Computed values

When Sc6AgAu5 [Cmmm] is calculated with r2SCAN, the unscreened intraband plasma energy is 4.51 eV, the unscreened plasma energy (minimum over polarisation directions) is 4.15 eV, the energy of the lowest plasmon mode is 11.80 eV, the −ε′/ε″ (633 nm) is 0.52, the percentage of solar radiation absorbed by an opaque slab is 41 % and the visible light transmission (VLT) through a 10 nm film is 59 %.

We ran r2SCAN on Ag7Au2 [P-31m] and found that its unscreened intraband plasma energy is 8.15 eV, its unscreened plasma energy (minimum over polarisation directions) is 7.73 eV, its −ε′/ε″ (633 nm) is 9.3, its percentage of solar radiation absorbed by an opaque slab is 11 %, its visible light transmission (VLT) through a 10 nm film is 61 % and its width of the energy range where the principal components of Re ε differ in sign is 0.00 eV.

We ran r2SCAN on Au8Sn [Immm] and found that its unscreened intraband plasma energy is 6.96 eV, its unscreened plasma energy (minimum over polarisation directions) is 6.78 eV, its −ε′/ε″ (633 nm) is 1.8, its percentage of solar radiation absorbed by an opaque slab is 22 %, its visible light transmission (VLT) through a 10 nm film is 41 % and its width of the energy range where the principal components of Re ε differ in sign is 0.00 eV.

We ran r2SCAN on La2Pt3Zn4In [P-4m2] and found that its unscreened intraband plasma energy is 4.47 eV, its unscreened plasma energy (minimum over polarisation directions) is 2.85 eV, its energy of the lowest plasmon mode is 12.94 eV, its −ε′/ε″ (633 nm) is 0.51, its percentage of solar radiation absorbed by an opaque slab is 37 % and its visible light transmission (VLT) through a 10 nm film is 34 %.

When CaMg4Rh [Pmma] is calculated with r2SCAN, the unscreened intraband plasma energy is 4.27 eV, the unscreened plasma energy (minimum over polarisation directions) is 3.78 eV, the energy of the lowest plasmon mode is 10.08 eV, the −ε′/ε″ (633 nm) is 1.0, the percentage of solar radiation absorbed by an opaque slab is 28 % and the visible light transmission (VLT) through a 10 nm film is 38 %.

We ran r²SCAN+rVV10 on BaYS2 [R3m] and found that its unscreened intraband plasma energy is 3.64 eV, its unscreened plasma energy (minimum over polarisation directions) is 2.67 eV, its energy of the lowest plasmon mode is 1.97 eV, its interband absorption edge is 0.54 eV, its width of the transparent region above the plasmon frequency is 0.00 eV and its −ε′/ε″ (633 nm) is 0.15.

We ran r2SCAN on TiPd8Ge2 [C2/m] and found that its unscreened intraband plasma energy is 3.09 eV, its unscreened plasma energy (minimum over polarisation directions) is 2.28 eV, its −ε′/ε″ (633 nm) is 0.08, its percentage of solar radiation absorbed by an opaque slab is 38 %, its visible light transmission (VLT) through a 10 nm film is 17 % and its width of the energy range where the principal components of Re ε differ in sign is 0.00 eV.

We ran r²SCAN+rVV10 on Ba2PdCu [R3m] and found that its unscreened intraband plasma energy is 3.37 eV, its unscreened plasma energy (minimum over polarisation directions) is 3.10 eV, its energy of the lowest plasmon mode is 6.04 eV, its −ε′/ε″ (633 nm) is 0.09, its percentage of solar radiation absorbed by an opaque slab is 53 % and its visible light transmission (VLT) through a 10 nm film is 46 %.

We ran r2SCAN on CaYZnGa [F-43m] and found that its unscreened intraband plasma energy is 4.20 eV, its energy of the lowest plasmon mode is 12.65 eV, its percentage of solar radiation absorbed by an opaque slab is 40 %, its visible light transmission (VLT) through a 10 nm film is 19 % and its average interband ε₂ between 800 and 2500 nm is 34.

We ran r2SCAN on Sr2RhSn2 [C2/m] and found that its unscreened intraband plasma energy is 2.66 eV, its unscreened plasma energy (minimum over polarisation directions) is 1.60 eV, its energy of the lowest plasmon mode is 11.55 eV, its percentage of solar radiation absorbed by an opaque slab is 50 %, its visible light transmission (VLT) through a 10 nm film is 35 % and its width of the energy range where the principal components of Re ε differ in sign is 0.00 eV.

When LaGa2Al6 [P4/mmm] is calculated with r2SCAN, the unscreened intraband plasma energy is 6.04 eV, the unscreened plasma energy (minimum over polarisation directions) is 4.68 eV, the energy of the lowest plasmon mode is 14.47 eV, the −ε′/ε″ (633 nm) is 0.55, the percentage of solar radiation absorbed by an opaque slab is 25 % and the visible light transmission (VLT) through a 10 nm film is 9 %.

We ran r2SCAN on Ti5RuIr4 [P4/mmm] and found that its unscreened intraband plasma energy is 5.36 eV, its unscreened plasma energy (minimum over polarisation directions) is 3.88 eV, its energy of the lowest plasmon mode is 11.51 eV, its percentage of solar radiation absorbed by an opaque slab is 43 %, its visible light transmission (VLT) through a 10 nm film is 20 % and its width of the energy range where the principal components of Re ε differ in sign is 0.00 eV.

When Cu2As [P4/nmm] is calculated with r2SCAN, the unscreened intraband plasma energy is 6.31 eV, the unscreened plasma energy (minimum over polarisation directions) is 5.36 eV, the energy of the lowest plasmon mode is 2.09 eV, the width of the transparent region above the plasmon frequency is 0.00 eV, the −ε′/ε″ (633 nm) is 0.16 and the percentage of solar radiation absorbed by an opaque slab is 38 %.

When CaAg4In [F-43m] is calculated with r2SCAN, the unscreened intraband plasma energy is 5.29 eV, the energy of the lowest plasmon mode is 9.16 eV, the −ε′/ε″ (633 nm) is 0.73, the percentage of solar radiation absorbed by an opaque slab is 31 %, the visible light transmission (VLT) through a 10 nm film is 22 % and the average interband ε₂ between 800 and 2500 nm is 26.

We ran r2SCAN on CaPt2Au4 [I4/mmm] and found that its unscreened intraband plasma energy is 4.59 eV, its unscreened plasma energy (minimum over polarisation directions) is 3.56 eV, its −ε′/ε″ (633 nm) is 0.41, its percentage of solar radiation absorbed by an opaque slab is 39 %, its visible light transmission (VLT) through a 10 nm film is 32 % and its width of the energy range where the principal components of Re ε differ in sign is 0.00 eV.

We ran r2SCAN on Tb5Mg24 [I-43m] and found that its unscreened intraband plasma energy is 2.65 eV, its energy of the lowest plasmon mode is 11.24 eV, its −ε′/ε″ (633 nm) is 1.0, its percentage of solar radiation absorbed by an opaque slab is 27 %, its visible light transmission (VLT) through a 10 nm film is 26 % and its average interband ε₂ between 800 and 2500 nm is 56.

We ran r2SCAN on HfTa3C2 [P-3m1] and found that its unscreened intraband plasma energy is 3.06 eV, its unscreened plasma energy (minimum over polarisation directions) is 2.84 eV, its energy of the lowest plasmon mode is 21.39 eV, its percentage of solar radiation absorbed by an opaque slab is 49 %, its visible light transmission (VLT) through a 10 nm film is 26 % and its width of the energy range where the principal components of Re ε differ in sign is 0.00 eV.

We ran r2SCAN on Ni2InGa [P4/mmm] and found that its unscreened intraband plasma energy is 6.62 eV, its unscreened plasma energy (minimum over polarisation directions) is 6.00 eV, its energy of the lowest plasmon mode is 13.32 eV, its percentage of solar radiation absorbed by an opaque slab is 42 %, its visible light transmission (VLT) through a 10 nm film is 31 % and its width of the energy range where the principal components of Re ε differ in sign is 0.00 eV.

We ran r2SCAN on Y4NiS3 [P2/c] and found that its unscreened intraband plasma energy is 1.93 eV, its unscreened plasma energy (minimum over polarisation directions) is 1.65 eV, its energy of the lowest plasmon mode is 16.73 eV, its percentage of solar radiation absorbed by an opaque slab is 56 %, its visible light transmission (VLT) through a 10 nm film is 49 % and its width of the energy range where the principal components of Re ε differ in sign is 0.00 eV.

We ran r²SCAN+rVV10 on Y4TeS2 [R-3m] and found that its unscreened intraband plasma energy is 1.66 eV, its unscreened plasma energy (minimum over polarisation directions) is 1.06 eV, its energy of the lowest plasmon mode is 16.11 eV, its −ε′/ε″ (633 nm) is 0.12, its percentage of solar radiation absorbed by an opaque slab is 50 % and its visible light transmission (VLT) through a 10 nm film is 44 %.

We ran r2SCAN on orthorhombic molybdenum nickel boride and found that its unscreened intraband plasma energy is 3.40 eV, its unscreened plasma energy (minimum over polarisation directions) is 3.29 eV, its percentage of solar radiation absorbed by an opaque slab is 42 %, its visible light transmission (VLT) through a 10 nm film is 17 %, its width of the energy range where the principal components of Re ε differ in sign is 0.00 eV and its average interband ε₂ between 800 and 2500 nm is 44.

When NiIr [R-3m] is calculated with r2SCAN, the unscreened intraband plasma energy is 6.36 eV, the unscreened plasma energy (minimum over polarisation directions) is 5.41 eV, the −ε′/ε″ (633 nm) is 0.77, the percentage of solar radiation absorbed by an opaque slab is 22 %, the visible light transmission (VLT) through a 10 nm film is 13 % and the width of the energy range where the principal components of Re ε differ in sign is 0.00 eV.

We ran r2SCAN on Zr10GeBi6 [P-31m] and found that its unscreened intraband plasma energy is 2.22 eV, its unscreened plasma energy (minimum over polarisation directions) is 1.82 eV, its energy of the lowest plasmon mode is 16.99 eV, its percentage of solar radiation absorbed by an opaque slab is 46 %, its visible light transmission (VLT) through a 10 nm film is 26 % and its width of the energy range where the principal components of Re ε differ in sign is 0.00 eV.

When ScMg6Zn6 [Immm] is calculated with r2SCAN, the unscreened intraband plasma energy is 4.83 eV, the unscreened plasma energy (minimum over polarisation directions) is 4.05 eV, the energy of the lowest plasmon mode is 12.15 eV, the −ε′/ε″ (633 nm) is 0.66, the percentage of solar radiation absorbed by an opaque slab is 26 % and the visible light transmission (VLT) through a 10 nm film is 13 %.

We ran r2SCAN on Sc4MnPt5 [P4/mmm] and found that its unscreened intraband plasma energy is 6.47 eV, its unscreened plasma energy (minimum over polarisation directions) is 5.80 eV, its energy of the lowest plasmon mode is 11.86 eV, its −ε′/ε″ (633 nm) is 0.86, its percentage of solar radiation absorbed by an opaque slab is 35 % and its visible light transmission (VLT) through a 10 nm film is 49 %.

We ran r²SCAN+rVV10 on RhV2S6 [C2/m] and found that its unscreened intraband plasma energy is 2.24 eV, its unscreened plasma energy (minimum over polarisation directions) is 0.92 eV, its energy of the lowest plasmon mode is 7.64 eV, its percentage of solar radiation absorbed by an opaque slab is 58 %, its visible light transmission (VLT) through a 10 nm film is 34 % and its width of the energy range where the principal components of Re ε differ in sign is 0.05 eV.

We ran r2SCAN on Pd2CuAg [R3m] and found that its unscreened intraband plasma energy is 6.32 eV, its unscreened plasma energy (minimum over polarisation directions) is 5.60 eV, its −ε′/ε″ (633 nm) is 0.46, its percentage of solar radiation absorbed by an opaque slab is 33 %, its visible light transmission (VLT) through a 10 nm film is 27 % and its width of the energy range where the principal components of Re ε differ in sign is 0.00 eV.

When CuNiS2 [Pmn2_1] is calculated with r2SCAN, the unscreened intraband plasma energy is 2.46 eV, the unscreened plasma energy (minimum over polarisation directions) is 1.64 eV, the energy of the lowest plasmon mode is 3.19 eV, the width of the transparent region above the plasmon frequency is 0.00 eV, the −ε′/ε″ (633 nm) is 0.41 and the percentage of solar radiation absorbed by an opaque slab is 45 %.

We ran r2SCAN on PdAgSn2 [P-3m1] and found that its unscreened intraband plasma energy is 6.98 eV, its unscreened plasma energy (minimum over polarisation directions) is 5.76 eV, its energy of the lowest plasmon mode is 12.72 eV, its −ε′/ε″ (633 nm) is 1.3, its percentage of solar radiation absorbed by an opaque slab is 24 % and its visible light transmission (VLT) through a 10 nm film is 26 %.

We ran r2SCAN on ZrCu4 [I4/m] and found that its unscreened intraband plasma energy is 4.05 eV, its unscreened plasma energy (minimum over polarisation directions) is 3.68 eV, its energy of the lowest plasmon mode is 14.35 eV, its −ε′/ε″ (633 nm) is 0.08, its percentage of solar radiation absorbed by an opaque slab is 42 % and its visible light transmission (VLT) through a 10 nm film is 24 %.

We ran r²SCAN+U on LaW4O12 [Im-3m] and found that its unscreened intraband plasma energy is 4.60 eV, its energy of the lowest plasmon mode is 2.24 eV, its width of the transparent region above the plasmon frequency is 1.69 eV, its −ε′/ε″ (633 nm) is 4.3, its percentage of solar radiation absorbed by an opaque slab is 35 % and its visible light transmission (VLT) through a 10 nm film is 96 %.

We ran r2SCAN on CaLaPdGe2 [C2/m] and found that its unscreened intraband plasma energy is 2.36 eV, its unscreened plasma energy (minimum over polarisation directions) is 1.68 eV, its energy of the lowest plasmon mode is 13.64 eV, its percentage of solar radiation absorbed by an opaque slab is 52 %, its visible light transmission (VLT) through a 10 nm film is 28 % and its width of the energy range where the principal components of Re ε differ in sign is 0.00 eV.